We ran r2SCAN meta-GGA on an interstitial He atom in Fe3Al2Si3 in P-1, triclinic and found that its binding energy of one added He atom is -3.26 eV, its volume that one added He atom takes up is 6.3 Å³ and its change of the cell's net moment with one He atom added is 0.00 μB.
When a (10-10) slab of Zr27AsTe26 in P-6m2, hexagonal is calculated with r2SCAN meta-GGA, the surface energy is 0.85 J/m².
When θ-CuAl2 in I4/mcm is calculated with r2SCAN meta-GGA, the share of the equilibrium shape on {001} is 0.0 %.
We ran r2SCAN meta-GGA on Hf4Rh5Ir in Cmmm and found that its bulk modulus is 197 GPa.